Calculated properties

PBEsol ΔSCF on r2SCAN+rVV10 geometries gives a C atom (bonded to 3 H and Si; C-Si 1.85 Å; one of 5 alike) of intact adsorbed SiMe3(NHSiMe3) on clean β-Si3N4(0001) surface (coverage 0.67 per nm²) (remark: its lab check passed, but had no case like this; the surface is metastable, as it has a lower form; at best metastable, as a reacted form is lower) a C 1s core-level binding energy (CLBE, from the surface's pre-adsorption vacuum level, aligned to one measured peak) of 290.26 eV. r2SCAN ΔSCF on r2SCAN+rVV10 geometries gives a C atom (in C2H5Zn; bonded to 2 H, C and Zn) of reacted ZnEt2 (split into C2H5Zn (on O) and C2H5 (on Al)) on bare, unpassivated amorphous Al2O3 (coverage 0.90 per nm²) (remark: its lab check passed, but had no case like this; one small patch, and a learned potential made the glass; other products may be lower) a C 1s core-level binding energy (CLBE, from the surface's pre-adsorption vacuum level, aligned to one measured peak) of 289.33 eV. PBEsol ΔSCF on r2SCAN+rVV10 geometries predicts that a C atom (in a molecule with no bond to the surface; bonded to 3 H and C; one of 2 alike) of intact adsorbed Et2S on α-cristobalite SiO2(101) with 4.9 single silanols per nm² (coverage 0.61 per nm²) (remark: its lab check passed, but had no case like this) has a C 1s core-level binding energy (CLBE, from the surface's pre-adsorption vacuum level, aligned to one measured peak) of 290.21 eV. r2SCAN ΔSCF on r2SCAN+rVV10 geometries predicts that a C atom (in C3H8HfN; bonded to 3 H and C) of the adsorbed product of the step O-H* + (O)2Hf(NEtMe)2* → (O)3Hf(NEtMe)* + HNEtMe (earlier: Hf(NEtMe)4 binds at O-H and loses NEtMe as HNEtMe, then the grafted group loses NEtMe as HNEtMe to another O-H) on hydroxylated monoclinic HfO2(001) surface (7.6 bridging OH/nm²) (coverage 0.95 per nm²) (remark: its lab check passed, but had no case like this; the product may have lower forms) has a C 1s core-level binding energy (CLBE, from the surface's pre-adsorption vacuum level, aligned to one measured peak) of 290.02 eV. r2SCAN ΔSCF on r2SCAN+rVV10 geometries predicts that a C atom (bonded to 3 H and Si; one of 2 alike) of intact adsorbed SiMe2Cl2 on adsorbate-free Ru(0001) (coverage 0.99 per nm²) (remark: its lab check passed, but had no case like this; at best metastable, as a reacted form is lower; the hole is probably overscreened in this small cell) has a binding energy of the C 1s photoemission line (zero at the Fermi level, calibrated using one measured line) of 284.76 eV.